Simulation summary

At the r²SCAN level, Rh2SrP4(312) surface (I4/mmm) shows a surface energy of 0.90 J/m2.

According to HSE06, ZnGeBr6 (C2/c) has a theoretical least direct gap of 4.30 eV and a theoretical band gap with spin-orbit coupling of 4.15 eV.

At the r²SCAN level, Sn3Zn2CdO9 (P3c1) shows a bulk modulus of 189 GPa.

At the r²SCAN level, Ti2KCO2 (P6_3/mmc) shows a net moment of 0.00 μB/atom.

According to r2SCAN+rVV10, AlLiC (Pnma) has an energy of formation of -0.24 eV/atom.

At the r²SCAN level, CoZrAs (Pnma) (remark: the magnetic order is undecided) shows a largest atomic moment of 0.47 μB, a magnetisation of 0.00 T, a size of the spin polarisation at Fermi level of 0.00 % and a lead of parallel spins over the best other order of -2 meV per magnetic atom.

At the r²SCAN level, SnLa (Cmcm) shows a density of 6.63 g/cm³, an energy above competing phases of -21 meV/atom, a cohesive energy of 4.52 eV/atom and a states at Fermi level of 0.72 per eV per atom.

According to G0W0 from r2SCAN, Ge3N4 (P31c) has a theoretical band gap by G0W0 of 4.15 eV.